Relaxed structures from a DFT study of Pd on Zn's site in ZnO (P63mc)

They can include metastable forms and reference structures, such as a clean host or a free molecule. Learned potentials proposed many of the starting structures, and made any amorphous part.

A periodic cell (O150PdZn149, charge +1, net moment 3 μB), relaxed in r2SCAN:
300
Lattice="16.1778 0 0 -8.0889 14.0103 0 0 0 15.6339" pbc="T T T"
Zn -0.044 1.912 0.015
Zn 3.278 1.912 0.015
Zn 6.481 1.874 -0.001
Zn 12.931 1.874 -0.001
Zn -1.626 4.681 -0.001
Zn 1.617 4.683 0
Zn 4.861 4.681 -0.001
Zn -3.231 7.46 -0.001
Zn 6.465 7.46 -0.001
Zn 9.706 7.46 -0.001
Zn -4.837 10.215 0.015
Zn 8.072 10.215 0.015
Zn -1.608 10.268 0
Zn 4.842 10.268 0
Zn -3.177 13.092 0.015
Zn 0.012 13.078 -0.001
Zn 3.222 13.078 -0.001
Zn 6.411 13.092 0.015
O 0.001 1.865 1.981
O 3.234 1.865 1.981
O 6.467 1.866 1.975
O 9.706 1.868 1.973
O 12.945 1.866 1.975
O -1.619 4.669 1.975
O 1.617 4.666 1.976
O 4.853 4.669 1.975
O 8.088 4.67 1.973
O 11.324 4.67 1.973
O -3.238 7.473 1.975
O -0.001 7.472 1.974
O 3.236 7.472 1.974
O 6.472 7.473 1.975
O 9.706 7.477 1.975
O -4.856 10.277 1.981
O -1.622 10.276 1.976
O 1.617 10.275 1.974
O 4.856 10.276 1.976
O 8.09 10.277 1.981
O -6.472 13.076 2.046
O -3.24 13.077 1.981
O -0.002 13.077 1.975
O 3.236 13.077 1.975
O 6.474 13.077 1.981
Zn 4.859 0.937 2.621
Zn 8.09 0.936 2.605
Zn 11.322 0.936 2.605
Zn 14.553 0.937 2.621
Zn 1.617 0.975 2.645
Zn -0.003 3.746 2.614
Zn 3.237 3.746 2.614
Zn 6.473 3.737 2.605
Zn 9.706 3.736 2.603
Zn 12.939 3.737 2.605
Zn -1.618 6.538 2.605
Zn 1.617 6.54 2.604
Zn 4.852 6.538 2.605
Zn 8.089 6.536 2.605
Zn 11.323 6.536 2.605
Zn -3.229 9.333 2.614
Zn 0.001 9.339 2.604
Zn 3.233 9.339 2.604
Zn 6.463 9.333 2.614
Zn 9.706 9.333 2.621
Zn -4.819 12.122 2.645
Zn -1.609 12.14 2.614
Zn 1.617 12.142 2.605
Zn 4.843 12.14 2.614
Zn 8.053 12.122 2.645
O 1.617 0.932 4.602
O 4.849 0.932 4.592
O 8.087 0.934 4.58
O 11.325 0.934 4.58
O 14.563 0.932 4.592
O 0 3.732 4.586
O 3.234 3.732 4.586
O 6.47 3.735 4.58
O 9.706 3.736 4.579
O 12.942 3.735 4.58
O -1.619 6.538 4.581
O 1.617 6.537 4.58
O 4.853 6.538 4.581
O 8.089 6.539 4.58
O 11.323 6.539 4.58
O -3.239 9.343 4.586
O -0.002 9.341 4.58
O 3.236 9.341 4.58
O 6.473 9.343 4.586
O 9.706 9.344 4.592
O -4.856 12.143 4.602
O -1.622 12.144 4.586
O 1.617 12.143 4.581
O 4.856 12.144 4.586
O 8.09 12.143 4.602
Zn -0.005 1.872 5.231
Zn 3.24 1.872 5.231
Zn 6.474 1.87 5.213
Zn 9.706 1.869 5.208
Zn 12.938 1.87 5.213
Zn -1.62 4.671 5.211
Zn 1.617 4.673 5.213
Zn 4.855 4.671 5.211
Zn 8.089 4.67 5.208
Zn 11.323 4.67 5.208
Zn -3.236 7.47 5.211
Zn 0 7.473 5.208
Zn 3.234 7.473 5.208
Zn 6.47 7.47 5.211
Zn 9.706 7.468 5.213
Zn -4.853 10.268 5.231
Zn -1.616 10.273 5.213
Zn 1.617 10.274 5.208
Zn 4.85 10.273 5.213
Zn 8.087 10.268 5.231
Zn -6.472 13.076 5.242
Zn -3.23 13.078 5.231
Zn 0.001 13.077 5.211
Zn 3.233 13.077 5.211
Zn 6.465 13.078 5.231
O 0.001 1.867 7.204
O 3.233 1.867 7.204
O 6.471 1.868 7.189
O 9.706 1.868 7.185
O 12.941 1.868 7.189
O -1.619 4.67 7.188
O 1.617 4.67 7.189
O 4.853 4.67 7.188
O 8.088 4.67 7.185
O 11.324 4.67 7.185
O -3.237 7.472 7.188
O -0.001 7.472 7.185
O 3.235 7.472 7.185
O 6.471 7.472 7.188
O 9.706 7.472 7.189
O -4.854 10.277 7.204
O -1.618 10.274 7.189
O 1.617 10.274 7.185
O 4.853 10.274 7.189
O 8.088 10.277 7.204
O -6.472 13.076 7.214
O -3.238 13.075 7.204
O -0.001 13.077 7.188
O 3.235 13.077 7.188
O 6.472 13.075 7.204
Zn 1.617 0.937 7.837
Zn 4.858 0.937 7.821
Zn 8.09 0.935 7.814
Zn 11.322 0.935 7.814
Zn 14.554 0.937 7.821
Zn -0.001 3.742 7.818
Zn 3.236 3.742 7.818
Zn 6.472 3.737 7.814
Zn 9.706 3.736 7.812
Zn 12.94 3.737 7.814
Zn -1.618 6.539 7.812
Zn 1.617 6.541 7.813
Zn 4.852 6.539 7.812
Zn 8.088 6.536 7.814
Zn 11.324 6.536 7.814
Zn -3.231 9.337 7.818
Zn 0.001 9.339 7.813
Zn 3.233 9.339 7.813
Zn 6.466 9.337 7.818
Zn 9.706 9.335 7.821
Zn -4.852 12.141 7.837
Zn -1.613 12.14 7.818
Zn 1.617 12.141 7.812
Zn 4.847 12.14 7.818
Zn 8.086 12.141 7.837
O 1.617 0.934 9.821
O 4.856 0.936 9.8
O 8.089 0.934 9.793
O 11.323 0.934 9.792
O 14.556 0.936 9.8
O -0.001 3.74 9.796
O 3.235 3.74 9.796
O 6.471 3.737 9.792
O 9.706 3.736 9.79
O 12.941 3.737 9.793
O -1.617 6.539 9.791
O 1.617 6.539 9.791
O 4.852 6.539 9.791
O 8.088 6.537 9.793
O 11.324 6.537 9.792
O -3.233 9.338 9.796
O 0 9.34 9.791
O 3.234 9.34 9.791
O 6.467 9.338 9.796
O 9.706 9.336 9.8
O -4.854 12.143 9.821
O -1.615 12.141 9.796
O 1.617 12.141 9.791
O 4.849 12.141 9.796
O 8.089 12.143 9.821
Zn -0.01 1.877 10.415
Zn 3.244 1.877 10.415
Zn 6.477 1.872 10.42
Zn 9.706 1.87 10.417
Zn 12.934 1.872 10.42
Zn -1.622 4.673 10.417
Zn 1.617 4.676 10.418
Zn 4.856 4.673 10.417
Zn 8.09 4.669 10.417
Zn 11.322 4.669 10.417
Zn -3.235 7.468 10.417
Zn 0 7.473 10.416
Zn 3.234 7.473 10.416
Zn 6.469 7.468 10.417
Zn 9.706 7.464 10.42
Zn -4.851 10.261 10.415
Zn -1.614 10.272 10.418
Zn 1.617 10.274 10.416
Zn 4.848 10.272 10.418
Zn 8.085 10.262 10.415
Zn -6.472 13.076 10.432
Zn -3.224 13.08 10.415
Zn 0.004 13.078 10.417
Zn 3.23 13.078 10.417
Zn 6.458 13.08 10.415
O -0.01 1.874 12.401
O 3.244 1.874 12.401
O 6.474 1.87 12.401
O 9.706 1.869 12.397
O 12.938 1.87 12.401
O -1.622 4.672 12.397
O 1.617 4.671 12.399
O 4.856 4.672 12.397
O 8.089 4.67 12.396
O 11.323 4.67 12.396
O -3.237 7.468 12.397
O -0.001 7.472 12.395
O 3.235 7.472 12.395
O 6.471 7.468 12.397
O 9.706 7.468 12.401
O -4.853 10.263 12.401
O -1.618 10.274 12.399
O 1.617 10.274 12.395
O 4.852 10.274 12.399
O 8.087 10.263 12.401
O -6.472 13.076 12.442
O -3.226 13.081 12.401
O 0.002 13.079 12.397
O 3.232 13.079 12.397
O 6.46 13.081 12.401
Zn 4.863 0.94 13.023
Zn 8.093 0.935 13.023
Zn 11.319 0.935 13.023
Zn 14.549 0.94 13.023
Zn 1.617 0.964 12.971
Zn -0.005 3.75 13.019
Zn 3.239 3.75 13.019
Zn 6.474 3.739 13.023
Zn 9.706 3.736 13.022
Zn 12.938 3.739 13.023
Zn -1.617 6.539 13.02
Zn 1.617 6.542 13.021
Zn 4.851 6.539 13.02
Zn 8.087 6.534 13.023
Zn 11.325 6.534 13.023
Zn -3.227 9.33 13.019
Zn 0.003 9.338 13.021
Zn 3.231 9.338 13.021
Zn 6.461 9.33 13.019
Zn 9.706 9.328 13.023
Zn -4.828 12.128 12.971
Zn -1.605 12.139 13.019
Zn 1.617 12.14 13.02
Zn 4.839 12.139 13.019
Zn 8.063 12.128 12.971
O 4.849 0.932 15.008
O 8.088 0.932 15.003
O 11.324 0.932 15.003
O 14.563 0.932 15.008
O 1.617 1.037 14.979
O -0.002 3.749 15.002
O 3.237 3.749 15.002
O 6.469 3.737 15.003
O 9.706 3.736 15.002
O 12.943 3.737 15.003
O -1.615 6.54 15
O 1.617 6.541 15
O 4.849 6.54 15
O 8.087 6.539 15.003
O 11.325 6.539 15.003
O -3.226 9.332 15.002
O 0.002 9.339 15
O 3.233 9.339 15
O 6.46 9.332 15.002
O 9.706 9.345 15.008
O -4.765 12.091 14.979
O -1.606 12.137 15.002
O 1.617 12.138 15
O 4.84 12.137 15.002
O 7.999 12.091 14.979
Zn 9.706 1.87 15.63
Zn 8.09 4.669 15.63
Zn 11.322 4.669 15.63
Zn 0.002 7.474 15.631
Zn 3.233 7.474 15.631
Zn 1.617 10.272 15.631
Pd -6.472 13.076 15.597

A periodic cell (O150PdZn149, net moment 2 μB), relaxed in r2SCAN:
300
Lattice="16.1778 0 0 -8.0889 14.0103 0 0 0 15.6339" pbc="T T T"
Zn 6.461 1.862 0.001
Zn 12.931 1.874 -0.001
Zn -1.624 4.685 0
Zn 4.843 4.665 0.001
Zn 8.08 4.666 -0.001
Zn 11.319 4.67 -0.001
Zn 9.704 7.468 -0.001
Zn -4.844 10.262 0
Zn 8.088 10.262 -0.001
O -0.207 2.085 1.928
O -6.388 12.787 1.927
O 3.268 1.888 1.961
O 6.457 1.859 1.979
O 9.688 1.868 1.975
O 12.899 1.879 1.974
O -1.664 4.735 1.972
O 1.619 4.703 1.976
O 4.838 4.664 1.979
O 8.073 4.661 1.977
O 11.307 4.67 1.976
O -3.244 7.468 1.97
O 0.006 7.487 1.978
O 3.246 7.488 1.976
O 6.462 7.457 1.975
O 9.697 7.458 1.976
O -4.82 10.202 1.972
O 8.076 10.231 1.974
O -1.603 10.273 1.978
O 1.632 10.283 1.976
O 4.865 10.288 1.977
O -3.208 13.062 1.976
O 0.018 13.078 1.976
O 3.252 13.081 1.977
O 6.506 13.097 1.982
Pd 1.451 0.837 2.454
Zn 4.842 0.914 2.609
Zn 8.076 0.934 2.606
Zn 11.3 0.936 2.609
Zn 14.519 0.963 2.607
Zn 3.212 3.737 2.61
Zn 6.455 3.728 2.603
Zn 9.695 3.735 2.603
Zn 12.935 3.748 2.599
Zn -0.03 3.868 2.637
Zn 4.846 6.528 2.606
Zn 8.082 6.529 2.603
Zn 11.32 6.536 2.601
Zn -1.621 6.579 2.616
Zn 1.629 6.567 2.609
Zn -3.202 9.317 2.616
Zn 6.46 9.318 2.609
Zn 9.713 9.329 2.599
Zn 0.019 9.352 2.607
Zn 3.249 9.354 2.605
Zn -4.755 12.051 2.637
Zn -1.588 12.138 2.609
Zn 1.636 12.148 2.605
Zn 8.092 12.093 2.607
Zn 4.876 12.156 2.602
O 1.598 0.923 4.611
O 4.848 0.927 4.585
O 8.083 0.934 4.585
O 11.318 0.937 4.587
O 14.553 0.942 4.582
O 3.227 3.736 4.585
O 6.463 3.732 4.582
O 9.7 3.735 4.582
O 12.94 3.741 4.581
O -0.005 3.764 4.605
O 1.622 6.548 4.587
O 4.85 6.534 4.585
O 8.085 6.534 4.582
O 11.324 6.539 4.582
O -1.615 6.551 4.593
O -3.224 9.337 4.593
O 0.01 9.346 4.585
O 3.243 9.347 4.583
O 6.47 9.334 4.587
O 9.71 9.336 4.581
O -4.832 12.125 4.605
O -1.608 12.142 4.587
O 1.627 12.146 4.583
O 4.864 12.149 4.58
O 8.092 12.134 4.582
Zn -0.01 1.888 5.2
Zn 3.224 1.862 5.189
Zn 6.464 1.866 5.211
Zn 9.7 1.869 5.213
Zn 12.934 1.875 5.211
Zn -1.633 4.684 5.223
Zn 1.623 4.683 5.224
Zn 4.847 4.666 5.211
Zn 8.081 4.666 5.209
Zn 11.317 4.67 5.207
Zn -3.24 7.47 5.219
Zn 0.005 7.48 5.216
Zn 3.241 7.481 5.213
Zn 6.468 7.466 5.213
Zn 9.703 7.467 5.207
Zn -4.849 10.255 5.223
Zn -1.609 10.275 5.216
Zn 1.626 10.28 5.213
Zn 4.86 10.282 5.21
Zn 8.091 10.264 5.211
Zn -6.459 13.058 5.2
Zn -3.222 13.075 5.224
Zn 0.01 13.078 5.213
Zn 3.245 13.079 5.21
Zn 6.483 13.084 5.208
O -0.003 1.873 7.183
O 3.23 1.866 7.175
O 6.467 1.866 7.19
O 9.703 1.868 7.19
O 12.94 1.87 7.189
O -1.622 4.674 7.199
O 1.619 4.674 7.2
O 4.849 4.668 7.19
O 8.084 4.668 7.187
O 11.32 4.67 7.186
O -3.238 7.471 7.195
O 0.002 7.476 7.193
O 3.238 7.477 7.19
O 6.469 7.47 7.19
O 9.704 7.469 7.186
O -4.852 10.269 7.199
O -1.614 10.275 7.193
O 1.623 10.278 7.191
O 4.857 10.278 7.188
O 8.089 10.272 7.189
O -6.468 13.072 7.183
O -3.232 13.076 7.2
O 0.005 13.077 7.19
O 3.24 13.078 7.188
O 6.477 13.08 7.187
Zn 1.613 0.932 7.807
Zn 4.845 0.938 7.816
Zn 8.085 0.935 7.817
Zn 11.322 0.935 7.815
Zn 14.56 0.938 7.814
Zn -0.002 3.738 7.817
Zn 3.234 3.728 7.816
Zn 6.468 3.735 7.816
Zn 9.703 3.737 7.815
Zn 12.936 3.738 7.816
Zn -1.616 6.544 7.819
Zn 1.621 6.544 7.819
Zn 4.852 6.535 7.817
Zn 8.087 6.535 7.815
Zn 11.321 6.536 7.816
Zn -3.23 9.34 7.819
Zn 0.006 9.344 7.82
Zn 3.24 9.344 7.818
Zn 6.471 9.338 7.815
Zn 9.704 9.335 7.816
Zn -4.853 12.14 7.817
Zn -1.612 12.143 7.819
Zn 1.623 12.145 7.818
Zn 4.859 12.146 7.814
Zn 8.092 12.141 7.814
O 1.614 0.932 9.789
O 4.846 0.937 9.795
O 8.085 0.935 9.795
O 11.322 0.935 9.793
O 14.56 0.937 9.794
O -0.002 3.736 9.796
O 3.234 3.729 9.795
O 6.468 3.735 9.794
O 9.703 3.736 9.793
O 12.937 3.737 9.793
O -1.616 6.542 9.796
O 1.62 6.542 9.796
O 4.851 6.536 9.795
O 8.087 6.536 9.793
O 11.322 6.537 9.794
O -3.232 9.34 9.795
O 0.004 9.343 9.796
O 3.239 9.343 9.796
O 6.47 9.339 9.793
O 9.705 9.336 9.793
O -4.855 12.142 9.796
O -1.614 12.143 9.796
O 1.621 12.144 9.796
O 4.855 12.144 9.792
O 8.091 12.142 9.793
Zn 0.001 1.868 10.424
Zn 3.227 1.864 10.431
Zn 6.467 1.867 10.421
Zn 9.704 1.868 10.42
Zn 12.94 1.87 10.418
Zn -1.622 4.672 10.414
Zn 1.619 4.673 10.413
Zn 4.85 4.667 10.421
Zn 8.085 4.668 10.422
Zn 11.32 4.67 10.422
Zn -3.238 7.471 10.42
Zn 0.001 7.475 10.423
Zn 3.237 7.475 10.423
Zn 6.47 7.47 10.42
Zn 9.704 7.469 10.422
Zn -4.854 10.27 10.414
Zn -1.615 10.275 10.423
Zn 1.621 10.277 10.424
Zn 4.856 10.277 10.422
Zn 8.089 10.272 10.418
Zn -6.471 13.078 10.424
Zn -3.233 13.076 10.413
Zn 0.003 13.077 10.423
Zn 3.239 13.078 10.422
Zn 6.473 13.078 10.416
O 0.001 1.869 12.406
O 3.221 1.86 12.413
O 6.465 1.867 12.399
O 9.702 1.868 12.398
O 12.938 1.872 12.396
O -1.626 4.675 12.39
O 1.62 4.677 12.391
O 4.849 4.666 12.399
O 8.083 4.667 12.4
O 11.319 4.67 12.399
O -3.239 7.471 12.396
O 0.001 7.476 12.399
O 3.238 7.476 12.4
O 6.469 7.469 12.398
O 9.703 7.469 12.399
O -4.853 10.266 12.39
O -1.615 10.275 12.399
O 1.621 10.277 12.401
O 4.857 10.278 12.4
O 8.089 10.269 12.396
O -6.471 13.078 12.406
O -3.229 13.076 12.391
O 0.004 13.077 12.4
O 3.24 13.078 12.4
O 6.472 13.078 12.394
Zn 4.85 0.929 13.024
Zn 8.085 0.935 13.026
Zn 11.321 0.937 13.025
Zn 14.552 0.935 13.018
Zn -0.003 3.749 13.006
Zn 3.229 3.736 13.024
Zn 6.466 3.734 13.029
Zn 9.702 3.736 13.027
Zn 12.94 3.739 13.026
Zn -1.618 6.542 13.022
Zn 1.619 6.543 13.026
Zn 4.852 6.535 13.026
Zn 8.086 6.535 13.027
Zn 11.323 6.538 13.026
Zn -3.233 9.339 13.022
Zn 0.003 9.343 13.028
Zn 3.239 9.343 13.027
Zn 6.471 9.336 13.025
Zn 9.708 9.337 13.026
Zn -4.844 12.134 13.006
Zn -1.614 12.142 13.026
Zn 1.622 12.145 13.027
Zn 4.857 12.145 13.03
Zn 8.085 12.136 13.018
Zn 1.606 0.928 13.052
O 4.844 0.925 15.003
O 8.081 0.935 15.004
O 11.316 0.937 15.002
O 14.544 0.936 14.995
O 3.223 3.733 15.002
O 6.461 3.731 15.007
O 9.7 3.736 15.005
O 12.94 3.741 15.003
O -0.004 3.771 14.978
O 1.621 6.548 15.004
O 4.849 6.531 15.004
O 8.085 6.533 15.005
O 11.323 6.538 15.003
O -1.615 6.55 14.997
O -3.224 9.337 14.997
O 0.008 9.346 15.005
O 3.243 9.346 15.005
O 6.469 9.332 15.002
O 9.709 9.337 15.003
O -4.826 12.122 14.978
O -1.608 12.141 15.004
O 1.626 12.147 15.005
O 4.862 12.148 15.009
O 8.082 12.129 14.995
O 1.588 0.917 15.052
Zn -0.039 1.912 15.609
Zn 3.23 1.865 15.622
Zn 9.698 1.869 15.631
Zn 1.612 4.681 15.631
Zn -3.237 7.472 15.628
Zn 0.001 7.478 15.632
Zn 3.239 7.478 15.631
Zn 6.467 7.465 15.631
Zn -1.613 10.273 15.632
Zn 1.625 10.279 15.631
Zn 4.861 10.278 15.632
Zn -6.453 13.021 15.609
Zn -3.229 13.067 15.631
Zn 0.007 13.077 15.631
Zn 3.243 13.081 15.632
Zn 6.482 13.083 15.631

A periodic cell (O150PdZn149, charge +1, net moment 3 μB), relaxed in HSEsol:
300
Lattice="16.0773 0 0 -8.0386 13.9233 0 0 0 15.5023" pbc="T T T"
Zn -0.047 1.9 0.015
Zn 3.26 1.9 0.014
Zn 1.606 4.654 -0.001
Zn -4.81 10.149 0.014
Zn 8.022 10.149 0.014
Zn -1.598 10.204 -0.001
Zn 4.811 10.204 -0.001
Zn -3.156 13.013 0.014
Zn 6.369 13.013 0.015
O 0 1.853 1.966
O 3.213 1.853 1.966
O 6.426 1.854 1.96
O 9.645 1.856 1.958
O 12.864 1.854 1.96
O -1.609 4.64 1.96
O 1.606 4.637 1.962
O 4.822 4.64 1.96
O 8.037 4.641 1.958
O 11.253 4.641 1.958
O -3.218 7.427 1.96
O -0.002 7.426 1.959
O 3.215 7.426 1.959
O 6.431 7.427 1.96
O 9.645 7.43 1.96
O -4.827 10.213 1.966
O -1.613 10.213 1.962
O 1.606 10.212 1.959
O 4.825 10.213 1.962
O 8.04 10.213 1.966
O -6.432 12.995 2.006
O -3.22 12.996 1.966
O -0.003 12.996 1.96
O 3.216 12.996 1.96
O 6.433 12.996 1.966
Zn 4.829 0.932 2.598
Zn 8.039 0.93 2.581
Zn 11.251 0.93 2.581
Zn 14.462 0.932 2.598
Zn 1.606 0.971 2.62
Zn -0.004 3.723 2.59
Zn 3.217 3.723 2.59
Zn 6.432 3.714 2.581
Zn 9.645 3.713 2.579
Zn 12.858 3.714 2.581
Zn -1.609 6.498 2.581
Zn 1.606 6.5 2.58
Zn 4.821 6.498 2.581
Zn 8.038 6.495 2.581
Zn 11.252 6.495 2.581
Zn -3.21 9.275 2.59
Zn 0 9.281 2.58
Zn 3.213 9.282 2.58
Zn 6.423 9.275 2.59
Zn 9.645 9.275 2.598
Zn -4.788 12.046 2.62
Zn 8.001 12.046 2.62
Zn -1.599 12.065 2.59
Zn 1.606 12.067 2.581
Zn 4.812 12.065 2.59
O 8.036 0.928 4.543
O 11.254 0.928 4.543
O -0.001 3.709 4.55
O 3.213 3.709 4.55
O 6.429 3.712 4.543
O 9.645 3.713 4.542
O 12.861 3.712 4.543
O -1.61 6.497 4.544
O 1.606 6.496 4.543
O 4.822 6.497 4.543
O 8.038 6.499 4.543
O 11.252 6.499 4.543
O -3.22 9.285 4.55
O -0.003 9.283 4.543
O 3.215 9.283 4.543
O 6.433 9.285 4.55
O -1.613 12.068 4.55
O 1.606 12.067 4.544
O 4.826 12.068 4.55
O 1.606 0.925 4.564
O 4.819 0.926 4.556
O 14.471 0.926 4.556
O 9.645 9.286 4.556
O -4.827 12.069 4.564
O 8.04 12.069 4.564
Zn -0.005 1.86 5.185
Zn 3.218 1.86 5.185
Zn 6.433 1.859 5.168
Zn 9.645 1.857 5.162
Zn 12.857 1.859 5.168
Zn -1.611 4.642 5.166
Zn 1.606 4.644 5.168
Zn 4.824 4.642 5.165
Zn 8.038 4.641 5.162
Zn 11.252 4.641 5.162
Zn -3.217 7.424 5.165
Zn -0.001 7.426 5.162
Zn 3.214 7.426 5.162
Zn 6.43 7.424 5.166
Zn 9.645 7.422 5.168
Zn -4.824 10.205 5.185
Zn -1.607 10.209 5.168
Zn 1.606 10.21 5.162
Zn 4.82 10.209 5.168
Zn 8.036 10.205 5.185
Zn -6.432 12.995 5.198
Zn -3.212 12.997 5.185
Zn 0.001 12.996 5.166
Zn 3.212 12.996 5.166
Zn 6.424 12.997 5.185
O 0.001 1.855 7.146
O 3.212 1.855 7.146
O 6.43 1.856 7.131
O 9.645 1.857 7.126
O 12.86 1.857 7.131
O -1.609 4.641 7.129
O 1.606 4.641 7.131
O 4.822 4.641 7.129
O 8.037 4.641 7.126
O 11.253 4.641 7.126
O -3.217 7.426 7.129
O -0.002 7.426 7.126
O 3.214 7.426 7.126
O 6.43 7.426 7.129
O 9.645 7.426 7.131
O -4.825 10.213 7.146
O -1.609 10.21 7.131
O 1.606 10.211 7.126
O 4.822 10.211 7.131
O 8.037 10.213 7.146
O -3.219 12.994 7.146
O -0.002 12.996 7.129
O 3.215 12.996 7.129
O 6.432 12.994 7.146
O -6.432 12.995 7.157
Zn 8.039 0.929 7.747
Zn 11.251 0.929 7.747
Zn 6.431 3.714 7.747
Zn 9.645 3.713 7.744
Zn 12.859 3.714 7.747
Zn -1.608 6.498 7.745
Zn 1.606 6.5 7.745
Zn 4.821 6.498 7.745
Zn 8.037 6.496 7.747
Zn 11.253 6.496 7.747
Zn 0.001 9.281 7.745
Zn 3.212 9.281 7.745
Zn 1.606 12.066 7.745
Zn 1.606 0.931 7.77
Zn 4.827 0.931 7.754
Zn 14.463 0.931 7.754
Zn -0.002 3.719 7.75
Zn 3.215 3.719 7.75
Zn -3.212 9.279 7.75
Zn 6.425 9.279 7.75
Zn 9.645 9.277 7.754
Zn -4.822 12.066 7.77
Zn -1.604 12.065 7.75
Zn 4.817 12.065 7.75
Zn 8.035 12.066 7.77
O 1.606 0.928 9.742
O 4.825 0.93 9.72
O 8.038 0.928 9.712
O 11.252 0.928 9.712
O 14.465 0.93 9.72
O -0.002 3.717 9.716
O 3.214 3.717 9.716
O 6.43 3.714 9.712
O 9.645 3.713 9.71
O 12.86 3.714 9.712
O -1.608 6.498 9.71
O 1.606 6.499 9.71
O 4.821 6.498 9.71
O 8.037 6.497 9.712
O 11.253 6.497 9.712
O -3.214 9.28 9.716
O 0 9.282 9.71
O 3.213 9.282 9.71
O 6.426 9.28 9.716
O 9.645 9.278 9.72
O -4.825 12.067 9.742
O -1.606 12.065 9.716
O 1.606 12.066 9.71
O 4.818 12.065 9.716
O 8.037 12.067 9.742
Zn -0.011 1.866 10.326
Zn 3.224 1.866 10.326
Zn 6.437 1.861 10.33
Zn 9.645 1.858 10.328
Zn 12.853 1.861 10.33
Zn -1.613 4.645 10.327
Zn 1.606 4.647 10.328
Zn 4.825 4.645 10.327
Zn 8.039 4.64 10.328
Zn 11.251 4.64 10.328
Zn -3.216 7.421 10.327
Zn -0.001 7.426 10.326
Zn 3.214 7.426 10.326
Zn 6.428 7.421 10.327
Zn 9.645 7.417 10.33
Zn -4.821 10.197 10.326
Zn -1.604 10.208 10.328
Zn 1.606 10.21 10.326
Zn 4.817 10.208 10.328
Zn 8.034 10.197 10.326
Zn -6.432 12.995 10.342
Zn -3.204 12.999 10.326
Zn 0.003 12.997 10.327
Zn 3.209 12.997 10.327
Zn 6.417 12.999 10.326
O -0.01 1.863 12.3
O 3.223 1.863 12.3
O 6.433 1.859 12.298
O 9.645 1.858 12.294
O 12.857 1.859 12.298
O -1.613 4.643 12.294
O 1.606 4.642 12.296
O 4.825 4.643 12.294
O 8.039 4.641 12.294
O 11.252 4.641 12.294
O -3.217 7.422 12.294
O -0.001 7.426 12.293
O 3.214 7.426 12.293
O 6.43 7.422 12.294
O 9.645 7.422 12.298
O -4.824 10.2 12.3
O -1.608 10.21 12.296
O 1.606 10.211 12.293
O 4.821 10.21 12.296
O 8.036 10.2 12.3
O -6.432 12.995 12.34
O -3.207 13 12.3
O 0.002 12.998 12.294
O 3.211 12.998 12.294
O 6.42 13 12.3
Zn 4.833 0.935 12.91
Zn 8.042 0.929 12.911
Zn 11.248 0.929 12.911
Zn 14.457 0.935 12.91
Zn 1.606 0.957 12.856
Zn -0.005 3.727 12.908
Zn 3.218 3.727 12.908
Zn 6.433 3.716 12.911
Zn 9.645 3.713 12.911
Zn 12.857 3.716 12.911
Zn -1.607 6.499 12.909
Zn 1.606 6.502 12.91
Zn 4.82 6.499 12.909
Zn 8.036 6.493 12.911
Zn 11.254 6.493 12.911
Zn -3.206 9.272 12.908
Zn 0.002 9.28 12.91
Zn 3.211 9.28 12.91
Zn 6.419 9.272 12.908
Zn 9.645 9.27 12.91
Zn -4.799 12.052 12.856
Zn -1.595 12.063 12.908
Zn 1.606 12.065 12.909
Zn 4.808 12.063 12.908
Zn 8.012 12.052 12.856
O 4.819 0.927 14.883
O 8.037 0.926 14.878
O 11.253 0.926 14.878
O 14.472 0.927 14.883
O 1.606 1.003 14.862
O -0.001 3.724 14.877
O 3.214 3.724 14.877
O 6.428 3.714 14.878
O 9.645 3.713 14.877
O 12.863 3.714 14.878
O -1.606 6.5 14.875
O 1.606 6.5 14.876
O 4.818 6.5 14.875
O 8.036 6.499 14.878
O 11.254 6.499 14.878
O -3.207 9.277 14.877
O 0.001 9.281 14.876
O 3.212 9.281 14.876
O 6.42 9.277 14.877
O 9.645 9.286 14.883
O -4.76 12.03 14.862
O 7.973 12.03 14.862
O -1.599 12.062 14.877
O 1.606 12.063 14.875
O 4.812 12.062 14.877
Zn 6.441 1.863 15.498
Zn 9.645 1.858 15.496
Zn 12.849 1.863 15.499
Zn 8.039 4.641 15.496
Zn 11.251 4.64 15.496
Zn -1.616 4.651 15.498
Zn 4.829 4.651 15.498
Zn -3.211 7.415 15.498
Zn 0.001 7.427 15.497
Zn 3.212 7.427 15.497
Zn 6.424 7.415 15.498
Zn 9.645 7.413 15.499
Zn 1.606 10.208 15.497
Pd -6.432 12.995 15.464
Zn 0.011 12.996 15.498
Zn 3.202 12.996 15.498
